Calculated properties

formula, system, theory, result
β-Ga2O3, "In-for-Ga substitution complexed with the Ga vacancy, charge -2, spin 1/2, on the Ga site with 4 O at a mean 1.84 Å and the Ga site with 6 O at a mean 2.00 Å, about Cs symmetry, nucleus: Ga with 6 O at 1.91 to 2.11 Å, 1.97 Å from the atom with the most spin, mean of 2 alike", HSE06, quadrupole coupling eQVzz/h of ⁶⁹Ga 12.0 MHz; field-gradient asymmetry η 0.38; net spin on the atom (in its Voronoi cell) -0.007 electrons; net s spin on the atom (in its PAW sphere) -0.005 electrons; net p spin on the atom (in its PAW sphere) -0.008 electrons; net d spin on the atom (in its PAW sphere) 0.001 electrons
wurtzite GaN, "Cd-for-Ga substitution complexed with a Zn-for-Ga substitution, charge 0, spin 1, about C1 symmetry, nucleus: Ga with 4 N at 1.90 to 1.95 Å, 3.36 Å from the atom with the most spin", r2SCAN on HSE06 geometries, quadrupole coupling eQVzz/h of ⁶⁹Ga 13.4 MHz; net spin on the atom (in its Voronoi cell) -0.004 electrons